Simulation summary

[TM] Y2ScInN4 in Cmmm, -2.4% biaxial strain in the (001) plane: E_strain = 19.64 meV/atom, mean in-plane normal stress in the tension-positive convention = -9.724 GPa